compound; symmetry; case; theory; remark; E_vac − EF [eV]
rhodium palladium arsenide RhPdAs; -; slab cut parallel to the (10-10) plane, roughly 11 angstroms thick, using the ordered phase's crystallographic axes, outermost palladium atoms replaced by nickel; DFT-r2SCAN; -; 4.74
monoclinic Ni-Cu compound Ni3Cu; C2/m; (0 1 0)-oriented surface, slab thickness = 4.9 Å; DFT-r2SCAN; -; 4.28
tetragonal Ca-Mg-Y compound Ca5Mg4Y; P4/mmm; (1 1 0)-oriented surface, slab thickness = 5.5 Å; DFT-r2SCAN; -; 2.81
tetragonal triuranium silicide; -; (1 0 1)-oriented surface, slab thickness = 9.7 Å; DFT-HSE06; -; 3.55
Ti-Pt compound TiPt; -; slab cut parallel to the (110) plane, about 8 Å thick, with nickel in place of the outermost platinum; HISS; -; 3.99
monoclinic Au-Zn-Al compound Au5Zn2Al2; C2/m; (0 1 0)-oriented surface, slab thickness = 6.5 Å; GAM; -; 4.46
Y4Au3Zn; P4/mmm; (110) surface, 10.1 Å film; DFT-r2SCAN; -; 3.42
tetragonal scandium nickel carbide ScNiC2; P4/nmm; (1 0 0)-oriented surface, slab thickness = 5.0 Å; r2SCAN+rVV10; -; 3.85
lithium thallium titanium chloride LiTl2TiCl6; -; slab cut parallel to the (10-10) plane, slab thickness of about 12 Å, surface indexed in the ordered cell; DFT-PBEsol; -; 4.06
NbV2C2; R-3m; (11-20) surface, 9.0 Å film; DFT-HSE06; -; 3.56
TiIrZn2; F-43m; (110) surface, 6.5 Å film; HISS+SOC; doubtful: the cell's symmetry or starting geometry may have kept it from a lower structure; 4.60
Sc2ZrPd; P4/mmm; (110) surface, 11.6 Å film; DFT-HSE06; -; 3.39